hydroxylated (001) face of monoclinic-phase HfO2 bearing 7.6 bridging OH groups per square nanometer, Cl atom (in Cl5Si2; bonded to Si, and to Hf of the surface) of the adsorbed product of the step O-H* + Si2Cl6 → O-Si(SiCl3)Cl2* + HCl (SiCl3 = trichlorosilyl), surface coverage 0.95 nm⁻² by r²SCAN ΔSCF on r²SCAN+rVV10 geometries (remark: not checked against measurements; the product may have lower forms) -> Cl 2p3/2 binding energy minus that of Cl bonded to Si in gaseous Si2Cl6 -1.80 eV, initial-state component of the Cl 2p3/2 binding energy shift with respect to Cl bound to Si in gaseous Si2Cl6 -0.48 eV, screening contribution to the Cl 2p3/2 binding energy shift with respect to Cl bound to Si in gaseous Si2Cl6 -1.32 eV
clean Pd(111), Cl atom (bonded to Hf, and to Pd of the surface; one of 3 alike) of intact adsorbed HfCl4, surface coverage 0.95 nm⁻² by RPBE ΔSCF on r²SCAN+rVV10 geometries (remark: not checked against measurements) -> BE(Cl 2p3/2) + Φ(adsorbate-free surface) − BE(Cl 2p3/2, Cl bonded to Hf in HfCl4 gas) -2.65 eV